{"formula": "clean Ge(100)-p(2×2) surface with asymmetric dimers", "case": "I atom (bonded to Hf) of intact adsorbed HfI4, coverage 0.78 × 10¹⁴ cm⁻²", "xc": "r2SCAN ΔSCF on r2SCAN+rVV10 geometries", "remark": "its lab check passed, but had no case like this; less sure, as electrons probably drifted into a level that the hole pulls down; a charge-transfer final state, so the main line may lie higher", "core-level I 3d5/2 binding energy (from the vacuum level of the adsorbate-free surface, calibrated to one measured line) [eV]": 624.55}
{"formula": "bare NiSi(010), in the setting Pnma, whose b is the shortest axis", "case": "I atom (bonded to Ti, and to Si of the surface) of intact adsorbed TiI4, coverage 0.89 per nm²", "xc": "PBEsol ΔSCF on r2SCAN+rVV10 geometries", "remark": "its lab check passed, but had no case like this; the thin slab distorts; the surface is metastable, as it has a lower form; partly dissociated, with a bond stretched by over 18%; at best metastable, as a reacted form is lower", "core-level I 3d5/2 binding energy (from the Fermi level, calibrated to one measured line) [eV]": 619.29}